Simulation summary

crystal & symmetry & system & method & remark & result \\
\hline
H₃PO₄-induced Si–O scission of Si(NHSiH₃)(OSiH₃)(OH)-OSiH₃ (SiON cluster model) in water & - & 3 added explicit waters, c(etchant) = 1 mol/L, along the associative path & PBE0-D3(BJ)/SMD//B3LYP-D4 & this method missed its lab check; the change with temperature is unreliable & log10 of the per-bond transition state theory rate in s⁻¹ at 80 °C in 1 M etchant 1.4; log10 of the per-bond transition state theory rate in s⁻¹ at 160 °C in 1 M etchant 1.3 \\
polar orthorhombic (Pca21) ZrO2 with Se on 6.25% of the anion sites & - & cell and ions relaxed to zero stress, Zr₃₂O₆₀Se₄ cell, single-domain state, 1 along the long axis, 3 along P measured from the fluorite phase & hybrid DFT (HSE06) & not checked against measurements & e33 -2.08 C m⁻²; e31 -2.12 C m⁻²; e32 -1.51 C m⁻²; e15 -0.30 C m⁻²; e24 0.22 C m⁻² \\
wurtzite AlN with Mg on 16.7% of the cation sites and Ta on 8.33% of the cation sites & - & (0001) film at 0% biaxial strain, one quasi-random Al36Mg8Ta4N48 cell, uniform polarization reversal through the layered hexagonal structure & DFT (r2SCAN) & not checked against measurements & polarization switching barrier 324.7 meV per formula unit; energy of the switched state relative to the initial state, with the dopant sites unchanged 6.6 meV per formula unit; half the switched polarization along c 127.2 μC/cm2 \\
gas-phase reaction ZrCp2Cl2 + H2O → ZrCpCl2(OH) + CpH & - & - & transition-state theory on ωB97M-V//PBE0-D3(BJ) & not checked against measurements; the barrier from the reactants' complex may be much higher & log10(k_obs/s⁻¹) under pseudo-first-order conditions, 100 Pa co-reactant, 200 °C -8.0; log10(k_obs/s⁻¹) under pseudo-first-order conditions, 100 Pa co-reactant, 300 °C -6.2; log10(k_obs/s⁻¹) under pseudo-first-order conditions, 100 Pa co-reactant, 400 °C -4.8 \\
SiC & F-43m & shifted antiphase boundary on (110), after sliding sideways from the ideal structure, repeated every 30 Å & HSE06 on r2SCAN geometries & not checked against measurements & calculated band gap of the perfect crystal 2.227 eV \\
TiN(111) terminated by a full O overlayer where the next N plane would sit, with one H per three O & - & reaction O-H* + HfCp(OMe)3 → O-Hf(C5H5)(OMe)2* + MeOH (with further changes of bonds; HfCp(OMe)3 = (cyclopentadienyl)trimethoxohafnium), lateral cell area 0.93 nm², under 10 Pa of gas & transition-state theory on optB88-vdW//r2SCAN+rVV10 & r2SCAN+rVV10 missed its lab check on sticking probabilities; an upper limit; no saddle was found & log10 of the fraction of impinging molecules that react at 250 °C 0.0 \\
the reaction Ru(PhEt)(chd)(g) + 2 H2(g) → Ru(s) + C6H6(g) + 4 C2H4(g) & - & PhEt: ethylbenzene, chd: 1,3-cyclohexadiene & CCSD(T) with measured sublimation enthalpies & - & Δ_rH(298 K) 1.06 eV \\
SiH₃OH(ads) on W(110) & - & - & r2SCAN+rVV10//rev-vdW-DF2 & the same calculation in rev-vdW-DF2 missed its lab check; some starts fell apart, so it may be short-lived & E_ads (negative if bound) -3.33 eV; formation energy referenced to gas-phase H₂O, SiH₄ and H₂ -4.01 eV \\
Y₃Ru & Pnma, No. 62 & geometry optimized at the r²SCAN level, axis convention c < a < b & DFT (r2SCAN) & - & ballistic-limit conductance per cross-sectional area, current crossing the (111) plane 0.210 ×10¹⁵ S/m² \\
the aqueous cleavage of the Si-Si bond of SiH(OH)-SiH2 in the ring SiH(OH)(SiH2)3 (a cluster model of amorphous silicon) by F⁻ & - & 3 further explicit waters, etchant at 1 mol/L, associative path & ωB97M-V/C-PCM//B3LYP-D4 & this method missed its lab check; the change with temperature is unreliable & log10 of the per-bond transition state theory rate in s⁻¹ at 80 °C in 1 M etchant 6.5 \\
the sublimation 1/2 Ga2(mmp)2(Me)4(s) → GaC7H17O2(g) & - & molecular crystal, space group P21/c, 2 formula units per primitive cell, hypothetical packing copied from the In analogue & rev-vdW-DF2 & this method missed its lab check on differences between like compounds; this functional's sublimation energies depend on the pseudopotentials & static-lattice sublimation energy 125.5 kJ mol⁻¹; ΔH_subl at T = 298 K 119.2 kJ mol⁻¹ \\
zircon (ZrSiO₄) & - & vacancy on the O sublattice (V_O), q = +2 & DFT (r2SCAN) & such values missed their lab check, which had only other elements & ΔE_B(Zr 3d) w.r.t. perfect bulk (initial-state approx., 1 atom, 2.3 Å from defect center) 0.76 eV; ΔE_B(Zr 3d) w.r.t. perfect bulk (initial-state approx., 1 atom, 2.4 Å from defect center) 0.76 eV \\
reaction NiCp(NO)(g) + 2/3 Si3H8(g) → NiSi2(s) + 2 C2H2(g) + CO(g) + 5/3 H2(g) + NH3(g) & - & - & ωB97M-V with measured sublimation enthalpies and rev-vdW-DF2's formation energy of the solid & this method missed its lab check & Δ_rH(298 K) -1.22 eV \\
amorphous Ta2O5 with 4.7 OH per nm² & - & reaction [C2H5O]* + Ru(EtCp)2 → EtCp* + [C2H5O]Ru(EtCp) (Ru(EtCp)2 = bis(ethylcyclopentadienyl)ruthenium) at a full inhibitor layer of ethanol (bound by EtOH + OH* → C2H5O* + H2O; 4.7 per nm²), 1.27 nm² cell, gas at 10 Pa & transition-state theory on r2SCAN+rVV10 & not checked against measurements; from a constrained structure, not a true saddle; one patch of a glass that a learned potential made; the products lie above the transition state; the slab has a lower form; with estimated vibrations & k_B T² d ln k/dT for the reaction from the adsorbed state at 250 °C 2.69 eV; log10 A (s⁻¹), reaction from the adsorbed state, 250 °C 12.0; log10 of the surface reaction rate constant relative to the adsorbed state, k in s⁻¹, T = 250 °C -13.9; log10 of the fraction of impinging molecules that react at 250 °C -27.1 \\
alpha-Al₂O₃ & - & In-for-Al substitution (In_Al), q = 0 & DFT (r2SCAN) & - & Bader charge of one Al atom 3.7 Å from the defect center 2.51 e; O Bader charge (mean of 3 atoms, 4.2 Å from defect centre) -1.67 e; O Bader charge (mean of 2 atoms, 5.0 Å from defect centre) -1.68 e \\
transition state of the gas-phase reaction Ru(EtCp)(dmpd) + SiH(NH2)3 → RuH(dmpd) + Si(NH2)3(cyclo[C(CH2CH3)CHCHCHCH]) & - & singlet path; second reactant: a molecular model of a hydride on nitride; surface modeled: silicon nitride; dmpd: 2,4-dimethylpentadienyl & ωB97X-D3(BJ) & another of the model's groups binds in the highest saddle, which may lie too low & absolute frequency of the imaginary mode 234 cm^-1; Ru···Si separation in the additional bonding contact between the reactants 2.57 Å; Mayer bond order of the additional Ru–Si bond between the two reactants 0.34; Ru···N separation in the additional bonding contact between the reactants 2.16 Å; Mayer bond order of the additional Ru–N bond between the two reactants 0.40; Hirshfeld charge of the first reactant fragment -0.04 e \\